Simulation summary

- (01-15) Ba3Ta2O8 surface (space group R-3m): r²SCAN surface energy 0.61 J/m2
- Sr3P2 (space group I-42d): r2SCAN+rVV10 net moment 0.00 μB/atom
- (010) Ca4Ni4Ge3 surface (space group Cmcm), treated as non-magnetic: r²SCAN work function 2.56 eV
- (221) Co3Be5 surface (space group Cmmm), treated as non-magnetic: r²SCAN work function 5.07 eV
- YWC2 (space group Pnma): GGA-PBEsol energy of formation -0.35 eV/atom
- MgZr2O5 (space group Cmcm), (110) surface: r²SCAN surface energy 0.94 J/m2
- Pd5Cd2Tl (space group I4/mmm), Co_i defect: r²SCAN (remark: with the framework broken) binding energy of one added Co atom -3.07 eV
- (10-2) Pd5Se4 surface (space group P2_1/c): r2SCAN+rVV10 work function 5.39 eV
- Ti6CO2 (space group P-31m): GGA-PBEsol bulk modulus 200 GPa
- Ti2AlN (space group P6_3/mmc): HSE computed band gap 0.00 eV; vs observed: band gap = 0 eV (MAX phase, a metal, no gap)
- Mg2CdTeSe2 (space group P63mc), (20-21) surface: r2SCAN+rVV10 (remark: perhaps lowered by a distortion) surface energy 0.52 J/m2
- LuTa3O9 (space group P21/m): py-sc-fermi, on r2SCAN's energies with HSE06's band edges (remark: or less) log10 of the free holes per cm³ at 700 K 4.7
- LiInO2 (space group I41/amd): derived from HSE06, and from the study of doping limits (r2SCAN, against HSE06's band edges) span between the two doping limits 2.14 eV
- kusachiite (Bi2CuO4): r2SCAN+U bulk modulus 61 GPa
- CsK4CuAs2 (space group P6_3/mmc): r2SCAN+rVV10 energy of formation -0.46 eV/atom
- Rh4Si5 (space group P2_1/m): r²SCAN volume 14.1 Å³/atom